{"compound": "Al₂PAs", "space_group": "R3m", "system": "-3% biaxial strain parallel to (0001)", "method": "GGA-PBEsol", "lowest optical phonon at the zone centre (negative if imaginary) [cm⁻¹]": 80.14, "mean electronic relative permittivity": 8.856}
{"compound": "ZrVC₂", "space_group": "P4/mmm", "method": "SevenNet-l3i5 (machine-learned potential)", "lowest optical phonon at the zone centre (negative if imaginary) [cm⁻¹]": -152.1}
{"compound": "BSb", "system": "sheet", "method": "r²SCAN", "lowest optical phonon at the zone centre (negative if imaginary) [cm⁻¹]": 92.35}
{"compound": "LiIn", "space_group": "Fd3̄m", "system": "at the lattice parameters of LiCd", "method": "LDA", "lowest optical phonon at the zone centre (negative if imaginary) [cm⁻¹]": 169.2}
{"compound": "In₂Ga₂SSe₃", "space_group": "P3m1", "method": "SevenNet-0+D3(BJ) (machine-learned potential)", "lowest optical phonon at the zone centre (negative if imaginary) [cm⁻¹]": 17.05}
{"compound": "Cu₄S₂SeTe", "space_group": "R3m", "method": "PET-OMAD-S (machine-learned potential)", "lowest optical phonon at the zone centre (negative if imaginary) [cm⁻¹]": 34.15}
{"compound": "D022 NbGa₃", "system": "pressure: 15 GPa", "method": "r²SCAN", "lowest optical phonon at the zone centre (negative if imaginary) [cm⁻¹]": 105.2}
{"compound": "Mg₂Cd₂Se₃Te", "space_group": "Cm", "method": "GGA-PBE", "lowest optical phonon at the zone centre (negative if imaginary) [cm⁻¹]": 35.39}